Calculated properties

Ti2Nb3Co5 (space group P4/mmm) by DFT-PBEsol -> average volume per atom 13.2 A^3/atom
L12 PtNi3 (space group #221), +1.2% [110]/[001] shear strain by DFT-PBEsol -> magnetic moment per atom 0.59 μB per atom; vs experiment: unstrained PtNi3 (Cu3Au type, Pm-3m): saturation moment per atom 0.415 μB (0 K, ordered state)